Within RPBE on rescaled rev-vdW-DF2 geometries, Br in place of one Si atom 0.6 Å below the Ni-terminated δ-Ni2Si(100) surface (axes b < a < c, Br relaxes off the site) (remark: the same calculation in rev-vdW-DF2 missed its lab check on pure metals; the clean slab may be magnetic) is found to have an energy to replace one silicon atom with bromine, referred to gaseous HBr less half a molecule of H2 and to solid silicon of 0.67 eV.
Within r2SCAN+rVV10 on rescaled rev-vdW-DF2 geometries, Ta in place of one Mo atom 5.0 Å below the Si-terminated tetragonal MoSi2(112) surface (remark: the same calculation in rev-vdW-DF2 missed its lab check on pure metals) is found to have an E_sub (Ta replacing Mo, solid Ta and Mo as references) of 0.58 eV.